DFT results

MACE-MPA-0 (machine-learned potential) predicts that CsGeSbI<sub>6</sub> (space group P312, no. 149) has a lowest q = 0 optical phonon frequency ν<sub>opt</sub> (minus sign if imaginary) of 22.85 cm-1.

DFT-LDA predicts that Li<sub>2</sub>MgSnSe<sub>2</sub>Te<sub>2</sub> (space group C2, no. 5) has a V/N of 27.4 Å³/atom.

HSE predicts that SnSi<sub>3</sub>C<sub>2</sub>Ge<sub>2</sub> (space group Pmm2, no. 25) has a V/N of 16.3 Å³/atom.

r²SCAN gives FrCsIn<sub>2</sub>S<sub>4</sub> (space group C2, no. 5) a ρ of 4.132 g cm⁻³, a nearest-neighbor distance averaged over all atoms of 2.785 Å, a b-axis lattice constant of 12.18 Å, a length of lattice vector c of 6.454 Å, a cell angle beta (conventional cell) of 115.9 ° and an average bond length from Fr to its 6 closest atoms of 3.755 Å.